Compound & Symmetry & Case & Functional & Calculated E$_g$^dir [eV] \\
\hline
rhombohedral ordered HTa$_{0.5}$Nb$_{0.5}$O$_3$ & No. 146 & - & evGW@r2SCAN & 4.573 \\
monoclinic C$_4$H$_2$N$_4$S$_4$ & No. 15 & 6 GPa & HSE06+D3 & 4.088 \\